Q: What does r2SCAN+D3(BJ) give for tetragonal ordered Sr₀.₅Ca₀.₅S (P4/mmm, #123) ((001) plane strained biaxially by +3%, remaining dimensions unchanged)?
A: The computed min. direct gap is 2.897 eV.

When WS2 (R3m) is measured, a = 3.16, c = 18.45 Å (3R) and the density is 7.73 g/cm³ (3R).
Task: estimate the rev-vdW-DF2 result for 3R-WS₂ (R3m, #160).
Answer: length of lattice vector a 3.174 Å, length of lattice vector c 18.53 Å, volumetric mass density 7.641 g/cm^3 and average nearest-neighbor distance ⟨dNN⟩ 2.417 Å

Q: What does r2SCAN+D3(BJ) give for monoclinic ordered NbZr₀.₅Ti₀.₅S₂Se₂ (C2/m, #12)?
A: The ΔHf is -1.31 eV/atom.

Q: What does LDA give for stannite-type CdCu₂SiTe₄ (+1.5% biaxial strain parallel to (001))?
A: The energy difference ΔE with respect to the unstrained lattice is 2.368 meV per atom and the average in-plane stress (tensile positive) is 0.913 GPa.

Q: What does SevenNet-0 (machine-learned potential) give for tetragonal Ga₂ZnBaGe (I-4m2, #119)?
A: The elastic tensor component C44 is 8.00 GPa, the Poisson's ratio (Hill) is 0.405, the vL (polycrystal) is 3.041 km/s, the transverse elastic wave velocity in the polycrystal is 1.215 km/s and the Debye temperature ΘD from the average sound velocity is 143.7 K.

Q: What does PET-OMat-S (machine-learned potential) give for monoclinic CdZnBa (C2/m, #12)?
A: The bulk elastic modulus is 25 GPa.

Q: What does vdW-DF3-opt1 give for tetragonal Ga₂ZnAuLa (I-4m2, #119)?
A: The density of states within about 0.2 eV of the Fermi energy is 0.360 states/eV per atom.

Q: What does PBEsol give for tetragonal Ag₄Zn₄Ge (I4/mmm, #139)?
A: The computed E_gap is 0.00 eV.

Q: What does MACE-MPA-0 (machine-learned potential) give for ZrNb2C2 (Immm)?
A: The lowest optical-branch frequency at the BZ center (negative for an imaginary mode) is 138.7 cm^-1.

Q: What does PBEsol give for orthorhombic Zn₂MgSe₃ (Pmn2₁, #31)?
A: The hole eff. mass (directional harmonic avg.) is 0.325 m_e, the GH is 22.81 GPa, the Young's modulus (Voigt–Reuss–Hill average) is 60.53 GPa, the Poisson's ratio (Hill) is 0.327 and the vL (polycrystal) is 4.388 km/s.

Task: estimate the HSE03 result for rhombohedral Si₃C (R3m, #160) (under 2.5 GPa).
Answer: computed E_gap 0.00 eV

As measured, unstrained AlP (F-43m) has a band gap of 2.5 eV (300 K).
Q: What does HSE06 give for zinc-blende AlP ((111) plane strained biaxially by +3%, remaining dimensions unchanged)?
A: The computed E_gap is 2.26 eV.

Task: estimate the LDA result for trigonal Bi₄SnS₇ (P-3m1, #164) ([11-20] axis strained uniaxially by -1.2%).
Answer: energy difference ΔE with respect to the unstrained lattice 0.868 meV per atom and applied uniaxial stress (σ > 0 for tension) -0.950 GPa

Task: estimate the PBEsol result for V5Au (Cmmm) (remark: without LO-TO splitting).
Answer: ω_max(Γ) 293 cm^-1

Task: estimate the PET-OMAD-S (machine-learned potential) result for pyrite-type NiP₂ (remark: without LO-TO splitting).
Answer: ω_max(Γ) 469 cm^-1

Q: What does PBEsol give for tetragonal ordered Ba₀.₅Sr₀.₅CuSF (P4mm, #99) (+1.2% [110]/[001] shear strain)?
A: The static dielectric constant ε0 is 13.5.

Task: estimate the r2SCAN result for HfPd5 (Cmmm).
Answer: lowest optical-branch frequency at the BZ center (negative for an imaginary mode) 109.0 cm^-1

Q: What does vdW-DF3-opt1 give for monoclinic ordered MgS₀.₅Se₀.₂₅Te₀.₂₅ (Pm, #6)?
A: The ΔHf is -1.31 eV/atom.

Task: estimate the r2SCAN+D3(BJ) result for TiSe2Cl2 (P-1).
Answer: hole eff. mass (directional harmonic avg.) 1.743 m_e

Task: estimate the PBEsol result for rhombohedral ordered Sr₀.₅Ca₀.₅O (R-3m, #166).
Answer: ΔHf -2.92 eV/atom

Task: estimate the HSE06 result for rhombohedral SrSi (R-3m, #166).
Answer: computed E_gap 0.00 eV

Q: What does BEEF-vdW give for tetragonal Ru₂MoSi (P4/mmm, #123)?
A: The cell volume per atom is 13.7 Å^3/atom.

Q: What does r2SCAN give for monoclinic WP₂ (C2/m, #12)?
A: The ΔHf is -0.39 eV/atom.

Task: estimate the r2SCAN+rVV10 result for cubic Mn₄Co₃Fe (Im-3m, #229) (remark: doubtful).
Answer: cell volume per atom 11.6 Å^3/atom